First-principles data

Calculations on Sc4GeCl6 (space group Pbam, No. 55) with r²SCAN+rVV10 yield a g(EF) of 0.37 per eV per atom.

With r2SCAN, we obtain for La2Si3O9 (space group P63/m) a number of electrons in occupied 5d states per La atom of 1.0, a centroid of the occupied La 5d PDOS (E_VBM = 0) of -2.56 eV, a number of electrons in occupied 4f states per La atom of 0.2, a centroid of the occupied La 4f PDOS (E_VBM = 0) of -1.55 eV, a number of electrons in occupied 3p states per Si atom of 0.9 and a centroid of the occupied Si 3p PDOS (E_VBM = 0) of -4.07 eV.

Calculations on C4H10ClF2N (space group P21/c) with r²SCAN+rVV10 yield a formation enthalpy of -0.52 eV atom⁻¹.

With r2SCAN, we obtain for Li2CuPdF6 (space group P1) a calculated lowest direct bandgap of 1.35 eV.

With r2SCAN, we obtain for Rb2KZnF6 (space group I4/m, No. 87) a total magnetic moment per atom of 0.10 Bohr magnetons per atom.

Calculations on Ti4AgGa5 (space group P4/mmm) with r2SCAN yield a plasma energy ħω_p of 4.25 eV, a square root of the mean-square Fermi velocity of 4.49 ×10⁵ m/s, an electrical resistivity times electron MFP of 12.7 ×10⁻¹⁶ Ω m², a lowest plasma frequency ωp of 3.43 eV, a maximum plasma energy ħω_p of 4.61 eV and a resistivity scaling figure of merit ρλ for the best axis of 10.9 ×10⁻¹⁶ Ω m².

With HSE06, we obtain for Rb3Ca(PO4)2 (space group C2/m, No. 12) a calculated energy gap of 0.70 eV.

Calculations on CeNiV2O8 (space group P-3m1, No. 164) with HSE06 yield a largest unsigned sphere-projected magnetic moment among nickel sites of 1.72 Bohr magnetons.

With r2SCAN, we obtain for Ir2Ga (space group C2/m, No. 12) a g(EF) of 0.55 per eV per atom.

With r2SCAN, we obtain for Y2Rh5Zn5 (space group Pmmm, No. 47) an interband imaginary permittivity ε″ at 3 eV of 10 and an interband imaginary permittivity ε″ at 5 eV of 5.6.

With r²SCAN+rVV10, we obtain for Cu2PuS3 (space group P2_1/m, No. 11) a Cu 3d projected DOS at the Fermi level (states/eV per Cu atom) of 0.059, a Pu 6d projected DOS at the Fermi level (states/eV per Pu atom) of 0.049, a Pu 5f projected DOS at the Fermi level (states/eV per Pu atom) of 1.46 and a S 3p projected DOS at the Fermi level (states/eV per S atom) of 0.060.

Calculations on Sr4Au2In5 (space group P2/m, No. 10) with r2SCAN yield a N(EF) including spin-orbit coupling of 0.48 per eV per atom.